Simulation summary

V2W3 (space group C2/m), (110) surface, 8.2 Å film; optB88-vdW; workfunction 4.15 eV
CeCu2Ge2(100) (space group I4/mmm, No. 139), 4.2 Å film; PBE; workfunction 3.99 eV
β-manganese dioxide(001) (space group P42/mnm, No. 136), 7.1 Å film; PW91 (remark: not the ground state); workfunction 5.63 eV [lab value: MnO2 (β, P42/mnm): work function 5.38 eV (pyrolytic, high vacuum after heat treatment)]
Fe2CoNi (space group P4/mmm), (110) surface, 6.1 Å film; BLYP; workfunction 4.26 eV
NbWCN (space group P3m1), (11-20) surface, 7.3 Å film; LDA; workfunction 4.22 eV
MgPb(100) (space group C2/m, No. 12), 11.0 Å film; PBEsol; workfunction 3.91 eV
germanium triphosphide(10-11) (space group R-3m, No. 166), 5.1 Å film; PBEsol; workfunction 4.16 eV
WGeSi(010) (space group Cmcm, No. 63), 12.1 Å film; PBE; workfunction 4.29 eV
HfSeTe (space group P3m1, No. 156), sheet, 3 layers; vdW-DF-cx (remark: doubtful); workfunction 4.99 eV
Fe3Pt, (111) film, about 9 Å thick, with Cu for the outermost Fe; PBEsol; workfunction 4.85 eV
Pd2GeSi (space group Pmn21), (100) surface, 3.5 Å film; PBE; workfunction 4.54 eV
orthorhombic PtSi (space group Pnma), (010) surface, 5.5 Å film; PBE; workfunction 4.81 eV [lab value: PtSi (Pnma): work function 5.4 eV (approximate mid-value of reported values)]
PtNi3Al4(110) (space group P4/mmm, No. 123), 10.2 Å film; PBEsol; workfunction 4.87 eV
tantalum, (111) film, about 13 Å thick, with Au for the outermost Ta; PBEsol; workfunction 4.65 eV
HfMoFe2Sb2(11-20) (space group R3m, No. 160), 8.4 Å film; PBEsol (remark: doubtful); workfunction 4.27 eV
vanadium dioxide, (100) film, about 11 Å thick; PBEsol; workfunction 5.72 eV